Computed values

crystal	space group	case	functional	density of electronic states g(E) within roughly 0.4 eV on either side of the Fermi level [states/eV per atom]
monoclinic P3 W2	C2/m, No. 12	arsenic dopant on a phosphorus site (As(P)) (site 1 of 3), 1/18 substitution	SOGGA11	0.352